Sr₂Au₄ZnSn₃ (space group #115) by DFT (r2SCAN) -> absorptive part of the interband relative permittivity at 0.5 eV 48, absorptive part of the interband relative permittivity at 0.75 eV 32, absorptive part of the interband relative permittivity at 1 eV 25, absorptive part of the interband relative permittivity at 1.25 eV 21, absorptive part of the interband relative permittivity at 1.5 eV 20, absorptive part of the interband relative permittivity at 2 eV 19
SrAu₁₁Ga (space group #12) by DFT (r2SCAN) -> unscreened free-electron (Drude) plasma energy 4.98 eV, unscreened plasma energy (minimum over polarisation directions) 4.43 eV, Q_LSP (−ε′/ε″) at 633 nm 1.1, solar energy absorption of an opaque layer 30 %, VLT (10 nm film) 37 %, spectral width of the indefinite-permittivity range 0.00 eV
K₃NpSb₂Se₆ (space group #12), recoil-free γ-ray resonance absorption by neptunium-237 by r2SCAN+rVV10 -> Np isomer shift relative to NpAl₂ 22 mm/s
C₈H₂₀I₄N₂Pb (space group #14) by r2SCAN+rVV10 -> formation energy from the elements -0.30 eV/atom
Ca4MgZn3 (space group R-3m) by DFT (r2SCAN) -> reflectivity for light of wavelength 450 nm 58 %, reflectivity for light of wavelength 550 nm 57 %, reflectivity for light of wavelength 633 nm 52 %, reflectivity for light of wavelength 650 nm 52 %
Zr₃Pd₂Pt (space group #11) by DFT (r2SCAN) -> absorptive part of the interband relative permittivity at 3 eV 12, absorptive part of the interband relative permittivity at 5 eV 10
K8SnSb4 (space group Fd-3m) by r2SCAN+rVV10 -> Sb 5s-band center vs. VBM (occupied states) -7.69 eV, per-atom electron population of the occupied Sb(5p) states 4.4, Sb 5p-band center vs. VBM (occupied states) -0.66 eV
Li₃Sc₃SiS₈ (space group #166) by DFT (r2SCAN) -> V/N 18.6 Å^3/atom
NbHPo₂ (space group #160) by r2SCAN with spin–orbit coupling -> valence-band spin splitting 99 meV, valence-band spin-splitting coefficient α 1.4 eV Å, energy separation of the spin-split conduction bands 250 meV
EuInGe2O7 (space group C2) by DFT (r2SCAN) -> per-atom electron population of the occupied Eu(5d) states 1.1, Eu 5d-band center vs. VBM (occupied states) -2.76 eV, per-atom electron population of the occupied Eu(4f) states 6.2, Eu 4f-band center vs. VBM (occupied states) -0.84 eV, per-atom electron population of the occupied In(5s) states 0.5, In 5s-band center vs. VBM (occupied states) -5.14 eV
scandium monoxide (space group #166) by DFT (r2SCAN) -> Sc 3d projected DOS at the Fermi level (states/eV per Sc atom) 0.29, O 2p projected DOS at the Fermi level (states/eV per O atom) 0.012
Na₂Li₆PtO₆ (space group #148) by r2SCAN shifted to the HSE06 gap -> RI (long-wavelength limit) 1.92, ε∞ 3.69, n(589 nm) 1.98, Δn (long-wavelength limit) 0.097, Δn at 589 nm 0.115, Abbe number Vd 22
Sr₄ScTi₃O₁₂ (space group #229) by DFT (r2SCAN) -> net magnetization 0.05 μB per atom
Ca₂NiPt₃As₄ (space group #115) by DFT (r2SCAN) -> minimum platinum–arsenic bond distance d_min 2.45 angstrom, minimum nickel–arsenic bond distance d_min 2.50 angstrom, minimum calcium–nickel bond distance d_min 3.26 angstrom
MgCdS₂ (space group #160) by DFT (r2SCAN) -> average Bader charge of Mg 1.68 e, average Bader charge of Cd 0.93 e, average Bader charge of S -1.30 e
SrY₂IrO₆ (space group #14) by hybrid DFT (HSE06) -> calculated lowest direct bandgap 1.76 eV
C6H6 (space group Pbca) by r2SCAN+rVV10 -> stiffness matrix element C44 3.4 GPa, stiffness matrix element C55 6.2 GPa, stiffness matrix element C66 10.7 GPa
Ga₅Al₄ (space group #139) by DFT (r2SCAN) -> minimum gallium–aluminum bond distance d_min 2.83 angstrom
Tm₅Si₃C (space group #193) by DFT (r2SCAN) -> N(EF) 0.66 per eV per atom
CaLaAgS3 (space group Cmcm) by DFT (r2SCAN) -> shear elastic modulus 14.8 GPa, Young modulus 40.3 GPa, negative ratio of transverse to axial strain 0.36, D_calc 4.43 g/cc, modulus of hydrostatic compression 48.7 GPa, elastic anisotropy index Aᵁ 11
NiCu₃ (space group #139) by DFT (r2SCAN) -> absorptive part of the interband relative permittivity at 0.5 eV 20, absorptive part of the interband relative permittivity at 0.75 eV 34, absorptive part of the interband relative permittivity at 1 eV 36, absorptive part of the interband relative permittivity at 1.25 eV 27, absorptive part of the interband relative permittivity at 1.5 eV 23, absorptive part of the interband relative permittivity at 2 eV 19
PbCdGe₂Cl₈ (space group #2) by r2SCAN with spin–orbit coupling -> valence-band spin splitting 0.00 meV, valence-band spin-splitting coefficient α 0.00 eV Å, energy separation of the spin-split conduction bands 0.00 meV, conduction-band spin-splitting coefficient α 0.00 eV Å
Y₂Ag₂Te₃Se (space group #8) by r2SCAN+rVV10 -> minimum silver–tellurium bond distance d_min 2.83 angstrom, minimum yttrium–selenium bond distance d_min 2.83 angstrom
YSc₂Cu₂Ga₂ (space group #166) by DFT (r2SCAN) -> unscreened free-electron (Drude) plasma energy 2.17 eV, unscreened plasma energy (minimum over polarisation directions) 1.83 eV, lowest plasmon energy 13.44 eV, Q_LSP (−ε′/ε″) at 633 nm 0.01, solar energy absorption of an opaque layer 46 %, VLT (10 nm film) 29 %